Computed values

- (1 0 0)-oriented Tl24SrHg7Br40 surface in I-4m2, no. 119: r2SCAN (remark: perhaps lowered by a distortion) surface energy 0.13 J/m²
- SrSc2O4 in Pnma: r2SCAN density 4.60 g/cm³, energy above competing phases -41 meV/atom, cohesive energy 6.67 eV/atom [lab value: density = 4.59 g/cm³]
- TiNbC2 in R-3m, no. 166, isolated Cr impurity: PBEsol heat of solution of Cr 0.63 eV, heat of solution of Cr at saturation 0.98 eV, change of volume by one atom of Cr -4.5 Å³
- CaLaN4 in P4/mmm, no. 123: r2SCAN+rVV10 mean surface energy of the equilibrium shape 0.811 J/m², flatness of the equilibrium shape 1, elongation of the equilibrium shape 1.11, formation energy of a 5 nm particle -0.771 eV per atom
- (2 1 1)-oriented CeFe4Al8 surface in I4/mmm, no. 139: r2SCAN surface energy 1.82 J/m²
- Fe4CoSi in P3m1: r2SCAN density 7.64 g/cm³, energy above competing phases 27 meV/atom, cohesive energy 4.88 eV/atom, states at Fermi level 0.65 per eV per atom
- InNbO3 in I4_1md, no. 109, non-spin-polarized: HSE06 formation energy -2.14 eV per atom
- MgPt5 in Cmmm, no. 65: r2SCAN formation energy -0.44 eV per atom
- Ag5Ga in C2/m, no. 12: r2SCAN+rVV10 formation energy 0.00 eV per atom
- MgTa2N3 in P6_3/mcm, no. 193: r2SCANh computed band gap 0.24 eV
- Bi2MgSnO6 in R3, neutral O vacancy: r2SCAN change of the net moment by a vacancy 0.00 μB
- (0 1 0)-oriented CaB5O7F3 surface in Cmc2_1, no. 36: r2SCAN ionization potential 8.88 eV